First-principles data

Formula & Case & Theory & Remark & Atoms-in-molecules (AIM) charge on the Hf undergoing attack [e] & Bader effective charge of the departing O atom [e] \\
\hline
HfAl$_{2}$O$_{5}$ with an amorphous structure & reaction Hf-O + HCl → Hf-Cl + H-O of one molecule with one Hf-O bond, at one 2.07 Å bond picked as typical, with the attacked Hf bonded to 7 O, and the leaving O to 1 Al and 2 Hf at angles of 109° and 114° to the bond, before the molecule comes & r2SCAN+rVV10 & a learned potential made the glass & 2.65 & -1.41 \\
Hf$_{2}$Si$_{2}$O$_{5}$N$_{2}$ with an amorphous structure & reaction Hf-O + HBr → Hf-Br + H-O of one molecule with one Hf-O bond, at one 1.97 Å bond picked as typical, with the attacked Hf bonded to 4 O and 2 N, and the leaving O to 2 Hf at an angle of 132° to the bond, before the molecule comes & r2SCAN+rVV10 & a learned potential made the glass & 2.56 & -1.23 \\